Computed values

compound & space group & method & result \\
\hline
In$_{3}$BaGe & I4mm, No. 107 & DFT-r2SCAN & width of the hyperbolic region 0.00 eV; mean imaginary part of the interband dielectric function from 800 to 2500 nm 38 \\
V$_{2}$SmRb$_{3}$O$_{8}$ & P-3m1, No. 164 & DFT-r2SCAN & cell volume per atom 17.9 A^3/atom \\